compound; symmetry; functional; remark; energy of mixing from Mo2OsTe4 and W2OsTe4 in the P-1 structure [meV/atom]
MoW3Os2Te8 (molybdenum tungsten osmium telluride); P1; r2SCAN+rVV10; doubtful: it includes the strain energy of another functional's geometry; -1.401